TaNb2WC4 in Pmm2 was studied in PBEsol, where its maximum distance from C to its first-shell neighbors equals 2.267 Å.

Si2CN4 in #41 ((001)-plane biaxial strain: +2.4%) was studied in PBE, where its maximum distance from C to its first-shell neighbors equals 1.222 Å and its ε⊥ (normal to the (001) plane) equals -1.311 %.

HfZr2MoC2N2 in #8 ((001)-plane biaxial strain: +2.25%) was studied in r2SCAN, where its maximum distance from C to its first-shell neighbors equals 2.522 Å and its ε⊥ (normal to the (001) plane) equals -1.697 %.

Ge3Si8C in #8 (uniaxial [100] strain of -1.5%) was studied in r2SCAN, where its maximum distance from C to its first-shell neighbors equals 2.146 Å and its mean lateral strain ε_lat equals 0.369 %.

Within PBEsol, Ta3WVC5 in #44 ((001)-plane biaxial strain: +1%) is found to have a maximum distance from C to its first-shell neighbors of 2.224 Å and an ε⊥ (normal to the (001) plane) of -0.693 %.

Within PBE, Si3Ge2C3 in #35 ((001)-plane biaxial strain: +1.5%) is found to have a maximum distance from C to its first-shell neighbors of 2.090 Å and an ε⊥ (normal to the (001) plane) of -1.093 %.

Within rev-vdW-DF2, PbC2O4 in P-1 (+1% biaxial strain in the (001) plane) is found to have a maximum distance from C to its first-shell neighbors of 1.277 Å and an ε⊥ (normal to the (001) plane) of -1.210 %.

Ta3VC4 in #11 ((001)-plane biaxial strain: +1%) was studied in PBEsol, where its maximum distance from C to its first-shell neighbors equals 2.258 Å and its ε⊥ (normal to the (001) plane) equals -0.682 %.